Computed values

A neutral vacancy on the Ag sublattice (next to 6 Ag and 3 Se) in KAg3Se2 (No. 12) (36-site supercell, all Δμ = 0 relative to the elemental phases) was studied in vdW-DF-C09 (remark: doubtful: it includes the strain energy of another functional's geometry), where its E_form equals 1.00 eV.
MoCrC2 (No. 164) was studied in GGA-PBEsol, where its lowest optical phonon frequency at Γ (imaginary shown as negative) equals 250.5 cm^-1.